First-principles data

monoclinic Ba1 N6 (space group P2_1/m, #11)
functional: r2SCAN
remark: without LO-TO splitting
highest zone-center phonon frequency: 2197 cm⁻¹